Simulation summary

Q: What does r2SCAN+rVV10 give for Pd$_{3}$Te$_{2}$ [Cmcm]?
A: The E$_{f}$ is -0.34 eV atom⁻¹.

Task: estimate the r2SCAN result for PrRu2Ge2 (praseodymium ruthenium germanide) [I4/mmm] (remark: 4f moments left out).
Answer: net spin moment 0.00 Bohr magnetons per atom

Task: estimate the r2SCAN+rVV10 with HSE06 band edges result for monolayer GeSe on TiN(100) (remark: this method failed a lab check: a barrier's change between two contacts, against spectra).
Answer: electron barrier height 0.190 eV and hole barrier height 1.68 eV

Q: What does r2SCAN+rVV10 give for AgAlO$_{2}$(10$\bar{1}$0) (P6$_{3}$/mmc)/Sr$_{2}$NI(10$\bar{1}$4) (R$\bar{3}$m)?
A: The interfacial work of separation is 0.786 J/m2, the shortest interatomic distance across the interface is 2.20 Å and the dipole-induced potential shift at the interface is 0.366 eV.